Computed values

| compound | space group | system | functional | remark | result |
|---|---|---|---|---|---|
| θ-Al2O3 | - | O vacancy adjacent to a H interstitial, charge 0, spin 1/2, on the O site with 3 Al at a mean 1.79 Å, about Cs symmetry, nucleus: Al with 1 H at 1.72 Å and 5 O at 1.85 to 2.01 Å, 3.37 Å from the atom with the most spin | PBEsol on HSE06 geometries | this charge is never the stable one; the sign means little, as η is near 1 | quadrupole coupling constant CQ(²⁷Al) 4.62 MHz |
| wurtzite AlN | P6_3mc | Li replacing Al adjacent to Ti replacing Al, charge -2, spin 1/2, about Cs symmetry, nucleus: Al with 4 N at 1.83 to 1.90 Å, 2.95 Å from the atom with the most spin, mean of 2 alike | PBEsol on HSE06 geometries | - | quadrupole coupling constant CQ(²⁷Al) -5.93 MHz; Voronoi atomic spin population ρ 0.009 electrons |
| cubic diamond (C) | - | substitutional Al atom adjacent to a substitutional Be atom, charge 0, spin 1/2, about Cs symmetry, nucleus: Al with 6 C at 1.87 to 2.22 Å and 1 Be at 1.94 Å, part of the defect, 1.97 Å from the atom with the most spin | HSE | the sign means little, as η is near 1 | quadrupole coupling constant CQ(²⁷Al) 10.6 MHz; electric field gradient asymmetry parameter 0.91 |
| wurtzite GaN | - | Al replacing Ga adjacent to Fe replacing Ga, charge 0, spin 5/2, about C1 symmetry, nucleus: Al with 4 N at 1.89 to 1.91 Å, part of the defect, 3.18 Å from the atom with the most spin | DD-PBE0 on HSE06 geometries | - | quadrupole coupling constant CQ(²⁷Al) 0.83 MHz; Voronoi atomic spin population ρ 0.011 electrons |
| beta-Ga2O3 | C2/m | Al on Ga's site next to Be on Ga's site, charge 0, spin 1/2, on the Ga site with 4 O at a mean 1.84 Å and the Ga site with 6 O at a mean 2.00 Å, about C1 symmetry, nucleus: Al with 6 O at 1.88 to 2.00 Å, part of the defect, 4.68 Å from the atom with the most spin | DD-PBE0 on HSE06 geometries | - | quadrupole coupling constant CQ(²⁷Al) 2.34 MHz; Voronoi atomic spin population ρ 0.000 electrons |
| α-quartz GeO2 | P3_121 | Al replacing Ge adjacent to Si replacing Ge, charge +1, spin 1, about C1 symmetry, nucleus: Al with 4 O at 1.68 to 1.84 Å, part of the defect, 1.84 Å from the atom with the most spin | PBEsol on HSE06 geometries | - | quadrupole coupling constant CQ(²⁷Al) -14.9 MHz; Voronoi atomic spin population ρ -0.014 electrons |